Crystal  Symmetry  Case  Functional  Remark  Result
zinc-blende GaP  F-43m  defect pair of a gallium-site vacancy and cadmium on the gallium site, charge -2, atom: Cd with 4 P at 2.50 to 2.76 Å, part of the defect  PBEsol ΔSCF on r²SCAN geometries  such values missed their lab check, which had only other elements; one k-point can split like atoms by about 0.3 eV  Cd 3d core-level shift with respect to Cd_Ga in the -1 charge state 0.04 eV
zinc-blende CdTe  F-43m  copper on the cadmium site, charge -1, atom: Cd with 4 Te at 2.82 to 2.86 Å, 4.5 Å from the defect  HSE06 ΔSCF on r²SCAN geometries  such values missed their lab check, which had only other elements  Cd 3d core-electron binding energy shift (ΔCEBE) relative to the pristine lattice -0.32 eV